[r2SCAN+rVV10] amorphous SiO2 with 4.1 OH per nm², band of the Si-O stretch of OH bonded to Si (mixed with the motion of the slab's own bonds; the higher in wavenumber of 2 such; 2 modes per cell) at the reacting site after the step O-H* + SiMe3(NMe2) → O-SiMe2(NMe2)* + CH4, 1.5 nm² cell (remark: one small patch, and a learned potential made the glass; the product may have lower forms): average interatomic distance in the bonds that stretch = 1.604 angstrom
[DFT-PBEsol] (0001)-oriented α-Al2O3 with a hydroxylated surface (15.3 bridging OH sites/nm²), band of the Al-O stretch of OH bonded to two Al and Hf (mixed with the motion of the slab's own bonds; bend of OH bonded to two Al; the lower in wavenumber of 2 such; one mode per cell) at the reacting site after the step O-H* + O-HfCl3* → (O)2HfCl2* + HCl (earlier: HfCl4 binds at O-H and loses Cl as HCl), 1.4 nm² cell (remark: the product may have lower forms): average interatomic distance in the bonds that stretch = 1.878 angstrom
[r2SCAN+rVV10] adsorbate-free Si(001)-(2x1), band of the Ge-H stretch of GeH bonded to B, Ge and two Si (one mode per cell) at the reacting site after the step BH3(g) → BH2* + H* (at the two atoms of one dimer (bare Ge and bare Ge)), 2.4 nm² cell (remark: the product may have lower forms): average interatomic distance in the bonds that stretch = 1.549 angstrom, longitudinal Cartesian force constant between the bonded atoms = 14.2 eV/Å²
[DFT-PBEsol] otherwise hydrogen-terminated Ge(110) surface, band of the As-H stretch of AsH2 bonded to Ge (2 modes per cell) at the reacting site after the step AsH3(g) → AsH2* + H* (at two bonded surface atoms (bare Ge and bare Ge)), 1.4 nm² cell (remark: the product may have lower forms): average interatomic distance in the bonds that stretch = 1.533 angstrom
[DFT-PBEsol] bare (0001)-oriented β-Si3N4 surface, band of the Si-N stretch of N bonded to Hf and two Si (mixed with the Hf-N stretch of N bonded to Hf and two Si; skeletal bend at Si bonded to four N; one mode per cell) at the reacting site after the step Hf(NEtMe)4 → Hf(NEtMe)3* + NEtMe*, 1.5 nm² cell (remark: the product may have lower forms): average interatomic distance in the bonds that stretch = 1.779 angstrom
[DFT-PBEsol] hydroxylated (-111)-oriented monoclinic HfO2 surface with 2.3 × 10¹⁴ terminal and 2.3 × 10¹⁴ bridging OH per cm², band of the O-H stretch of hydrogen-bonded OH bonded to two Hf (2 modes per cell) at the reacting site before the step O-H* + MoO2Cl2 → O-MoO2Cl* + HCl, 1.3 nm² cell: average interatomic distance in the bonds that stretch = 1.030 angstrom
[rev-vdW-DF2] clean Si0.5Ge0.5(001)-2×1, band of the symmetric Si-H stretch of SiH3 bonded to Si (one mode per cell) at the reacting site after the step SiH4(g) → SiH3* + H* (at the two atoms of one dimer (bare Si and bare Si)), 2.5 nm² cell (remark: the product may have lower forms): average interatomic distance in the bonds that stretch = 1.499 angstrom
[DFT-PBEsol] AlN(10-10), with one NH2 on each top Al and one H on each top N, band of the C-H stretch of CH3 bonded to N (the 3rd highest in wavenumber of 3 such; one mode per cell) at the reacting site after the step N-H* + Hf(NMe2)4 → N-Hf(NMe2)3* + HNMe2, 0.9 nm² cell (remark: the product may have lower forms): average interatomic distance in the bonds that stretch = 1.115 angstrom